Calculated properties

low-density amorphous form of SiO2, one HCl molecule by transition-state theory on r2SCAN on r2SCAN+rVV10 geometries (remark: not checked against measurements; the glass is a bond-switching model; uncertain by an order of magnitude or more; a real film may be far more permeable; in some cells the top is approximate, as no saddle converged) → log10 of the permeability in mol/(m s Pa) (dilute gas, 200 °C, median over 5 cells) -17.2, log10 of the permeability in mol/(m s Pa) (dilute gas, 400 °C, median over 5 cells) -16.5, log10 of the permeability in mol/(m s Pa) (dilute gas, 900 °C, median over 5 cells) -15.7
CH3CHCH2* dissociation to CH3CHCH* + H* on the NiAl(110) surface exposing both Al and Ni by harmonic transition-state theory on rev-vdW-DF2 (remark: this method missed its lab check on barriers) → log10 of the forward rate constant in s⁻¹ (200 °C) 5.8, log10 of the forward rate constant in s⁻¹ (300 °C) 7.0, log10 of the forward rate constant in s⁻¹ (400 °C) 7.9, log10 of the backward rate constant in s⁻¹ (300 °C, per site at unit coverages) 6.8, log10 of the reaction probability per collision from the gas (300 °C) -6.7
amorphous InGaZnO4 cooled from the melt at 270 K/ps, O atom (neighbours Ga at 1.82 Å (which has 4 O), In at 2.10 Å (5 O), In at 2.25 Å (6 O); 2.72 Å from the defect) at interstitial H (charge -1; as H on metal; nearest metals In at 1.8 Å, In at 1.9 Å, In at 2.6 Å, Zn at 3.2 Å and In at 3.6 Å) by HSE06 ΔSCF on r2SCAN geometries (remark: not checked against measurements; a learned potential made the glass; usually not the lowest form at this charge; without the cell's charged background, about 0.2 eV higher per unit of positive charge) → core-level O 1s binding-energy shift (relative to its element's mean in the defect-free film) -0.03 eV
an adatom of Cu on free-standing monolayer 2H-MoTe2 by rev-vdW-DF2 (remark: the same atoms are lower as another defect; not checked against measurements) → formation energy when neutral (from fcc Cu) 2.24 eV
cobalt disilicide (space group No. 225), Sn dopant on a Si site by RPBE on r2SCAN geometries (remark: not checked against measurements) → solution energy (against bulk Sn and bulk Si) 1.66 eV
the reaction SiBr3Cl* → SiBr2Cl* + Br* on Si-terminated Mo3Si(110) by harmonic transition-state theory on RPBE//rev-vdW-DF2 (remark: DFT didn't follow the whole path; the reactant is unbound in this method, so this means little) → log10 of the forward rate constant in s⁻¹ (200 °C) 10.4, log10 of the forward rate constant in s⁻¹ (300 °C) 10.7, log10 of the forward rate constant in s⁻¹ (400 °C) 11.0
the gas-phase reaction Ge(NEt2)2 → GeH(NEt2) + EtN=CHMe by CCSD(T)//PBE0-D3(BJ) (remark: not checked against measurements) → activation enthalpy at 298 K (one step) 135.7 kJ/mol
amorphous HfO2 with 6.7 OH/nm², dimethylbis(methylcyclopentadienyl)hafnium adsorbed on a full inhibitor layer of bis(dimethylamino)dimethylsilane (bound by SiMe2(NMe2)2 + H* → SiC4H12N* + C2H7N; 1.7 per nm²), in-plane cell area 1.19 nm², pressure of the gas 10 Pa by transition-state theory on ωB97M-V//r2SCAN+rVV10 (remark: not checked against measurements; crowded by its periodic images; one patch of a glass that a learned potential made; with estimated vibrations) → log10 of the equilibrium fractional coverage by the intact molecule, ignoring reactions (250 °C) -7.5
4H-SiC(0001), with one H on each top Si atom, after adsorbing 6.1 H per nm², removal of one surface atom as CH4(g), surface unit cell of 0.98 nm² by HSE06//r2SCAN+rVV10 (remark: not checked against measurements; a rebuilt layer, which a real surface needn't reach; an upper bound; on the hexagonally stacked one of this polytype's two terraces) → removal energy (at the easiest site found, with any ligands taken from the surface) 2.84 eV
gas-phase ion-pair dissociation e⁻ + ReOF2 → ReF2⁺ + O⁻ + e⁻ by PBE0-D3(BJ)//ωB97X-D3(BJ) (remark: not checked against measurements) → thermochemical threshold energy at 0 K 14.31 eV
L10 TiGa (space group P4/mmm), r2SCAN structure by LAK + Boltzmann transport with a constant mean free path (remark: the same calculation in r2SCAN missed its lab check) → ordinary weak-field Hall coefficient at 295 K (negative if electron-like) (field along a) -0.281 ×10⁻¹⁰ m³/C, ordinary weak-field Hall coefficient at 295 K (negative if electron-like) (field along c) -0.189 ×10⁻¹⁰ m³/C, ordinary weak-field Hall coefficient at 295 K (negative if electron-like) (averaged over directions) -0.250 ×10⁻¹⁰ m³/C
β-trisilicon tetranitride (space group No. 176), Sc dopant on a Si site, q = -1, without phonon-carrier scattering, orientational average by HSE06 (partly with r2SCAN force constants) + T-matrix and Boltzmann transport (remark: the same calculation in r2SCAN missed its lab check on dopants that give free carriers; the defect's scattering is probably a little low; rough, as it's largely extrapolated to long waves; this method makes the pure crystal's conductivity far too high) → lattice thermal conductivity at 300 K (1e21 defects/cm³) 30.9 W/(m K)